Simulation summary

WMoS2Se2, N substituting for S (next to 2 Mo and 1 W) in a sheet, 1 in 12 / HSE12s (remark: doubtful) / electron affinity: 4.81 eV